DFT results

According to rev-vdW-DF2, BiCrS2Br2 in Pmm2 has a longest Br–neighbour distance in the first coordination sphere of 2.912 Å. At the PBE+D3(BJ) level, Ru2Br3I3 in Amm2 ((100) plane strained biaxially by -0.8%) shows a longest Br–neighbour distance in the first coordination sphere of 2.551 Å and a strain perpendicular to the (100) plane of 0.217 %. At the GGA-PBEsol level, VAsBr in Cmmm shows a longest Br–neighbour distance in the first coordination sphere of 2.613 Å. According to r2SCAN meta-GGA, Th2N2BrCl in P2_1/m ((001) plane strained biaxially by +3%) has a longest Br–neighbour distance in the first coordination sphere of 4.218 Å and a strain perpendicular to the (001) plane of -1.626 %. According to GGA-PBEsol, Li4Cl3Br in C2/m ((001) plane strained biaxially by +3%) has a longest Br–neighbour distance in the first coordination sphere of 2.715 Å and a strain perpendicular to the (001) plane of -1.718 %. According to GGA-PBE, Cs2SnBr3I3 in Fmm2 (-2.4% biaxial strain in the (100) plane) has a longest Br–neighbour distance in the first coordination sphere of 2.668 Å and a strain perpendicular to the (100) plane of 2.505 %. At the GGA-PBEsol level, Cs3Cl2Br in Immm (-3.6% uniaxial strain along [100]) shows a longest Br–neighbour distance in the first coordination sphere of 3.559 Å and a ⟨ε_⊥⟩ of 1.274 %. At the rev-vdW-DF2 level, Ni2OSBr2 in Pmm2 (under an applied pressure of 4.5 GPa) shows a longest Br–neighbour distance in the first coordination sphere of 2.387 Å and a volumetric change of -9.381 %. According to r2SCAN meta-GGA, CsRbPdIBr5 in Imm2 has a longest Br–neighbour distance in the first coordination sphere of 2.530 Å. At the r2SCAN+D3(BJ) level, Cd3Br4Cl2 in P-1 ((100) plane strained biaxially by -2.4%) shows a longest Br–neighbour distance in the first coordination sphere of 2.767 Å and a strain perpendicular to the (100) plane of 2.132 %. According to r2SCAN+D3(BJ), SnBr4 in P2_1/c (under an applied pressure of 2 GPa) has a longest Br–neighbour distance in the first coordination sphere of 2.450 Å and a volumetric change of -14.35 %. According to GGA-PBEsol, Ca6As2Cl3Br3 in Pmmm has a longest Br–neighbour distance in the first coordination sphere of 2.918 Å.